Simulation summary

- Ca2MgTeO6 (space group P21/c): r2SCAN+rVV10 magnetic moment 0.0 μB/atom
- Nb$_{25}$S$_{48}$ (space group Cm, No. 8): r²SCAN (remark: the magnetic order is undecided) magnetic moment 0.0 μB/atom
- NiSn$_7$Ge$_{16}$O$_{48}$ (space group C2, No. 5): r²SCAN magnetic moment 0.0 μB/atom
- Rb16K7PbRh8Cl48 (space group Cm): r²SCAN (remark: the magnetic order is undecided) magnetic moment 0.0 μB/atom